## Sn2SO, sheet
r2SCAN+rVV10 results
remark: doubtful: it includes the strain energy of another functional's geometry
ΔE_mix vs. isostructural 2D SnO and 2D SnS: 120.2 meV atom⁻¹

## Sn4SO3, sheet
SevenNet-0 (machine-learned potential) results
remark: doubtful: the cell and its end members may not have kept one structure
ΔE_mix vs. isostructural 2D SnO and 2D SnS: 95.29 meV atom⁻¹